monoclinic hafnium(IV) silicate (HfSiO4) (C2) by DFT (PBE) => mean distance from the Hf site to its 4 nearest neighbours 1.939 Å